DFT results

According to DFT-LDA, V$_{3}$Ag in Pm$\bar{3}$m has a lowest ω$_{opt}$(Γ) (< 0 if imaginary) of 117.4 cm-1. At the PET-OMat-S (machine-learned potential) level, Cu5SnGe in P4/mmm shows a lowest ω$_{opt}$(Γ) (< 0 if imaginary) of 34.80 cm-1.